Task: estimate the HSE06 hybrid DFT result for interstitial Co in monoclinic HfO2 in P21/c (net spin 0 μB at charge -1 and 1 μB at charge -2) (remark: a lower electronic state was found; one charge is never the lowest (negative U); such values missed their lab check).
Answer: relaxation energy in charge state -1, from the equilibrium geometry of charge state -2 3.23 eV